First-principles data

At the transition-state theory on rev-vdW-DF2//r²SCAN+rVV10 level, the reaction O-H* + CoCp2 → O-Co(C5H5)* + CpH (CoCp2 = bis(cyclopentadienyl)cobalt) on amorphous Al2O3 with 7.2 OH per nm² (1.11 nm² cell, gas at 10 Pa) (remark: not checked against measurements; its electronic state is in doubt; one patch of a glass that a learned potential made; the slab has a lower form) shows a k_B T² d ln k_des/dT for the gaseous product at 250 °C of 1.20 eV and a log10(k_des/s⁻¹) of the gaseous product at 250 °C of 7.4.
According to transition-state theory on rev-vdW-DF2//r²SCAN+rVV10, the reaction Ru(EtCp)* + H2 → RuH* + EtCpH on amorphous SiO2 with 4.1 OH per nm², carrying the product of O-H* + Ru(EtCp)(dmpd) → O-Ru(EtCp)* + Hdmpd (1.45 nm² cell, gas at 10 Pa) (remark: not checked against measurements; a structure isn't fully relaxed; one patch of a glass that a learned potential made; the precursor's own reaction is doubtful; the reference surface isn't in its lowest form; the reference surface relaxed to a lower form; the slab has a lower form; with estimated vibrations) has a k_B T² d ln k_des/dT for the gaseous product at 250 °C of 3.69 eV and a log10(k_des/s⁻¹) of the gaseous product at 250 °C of -16.3.
At the transition-state theory on ωB97M-V//r²SCAN+rVV10 level, the reaction N-H* + TaCl5 → N-TaCl4* + HCl on a-Si3N4 slab terminated by NH2 (4.3 nm⁻²) and NH (4.3 nm⁻²) (at a gas pressure of 10 Pa, in a 1.16 nm² simulation cell) (remark: not checked against measurements; its edge-sharing tetrahedra may be unusually reactive; one patch of a glass that a learned potential made; the adsorbed by-product has given its proton to another atom; the slab has a lower form) shows a k_B T² d ln k_des/dT for the gaseous product at 250 °C of 0.36 eV and a log10(k_des/s⁻¹) of the gaseous product at 250 °C of 12.6.